DFT results

HSE06 run on WPd3 in I4/mmm, at 5 GPa finished: density of states within about 0.2 eV of the Fermi energy = 0.481 states/eV per atom, average vF = 5.394 10⁵ m/s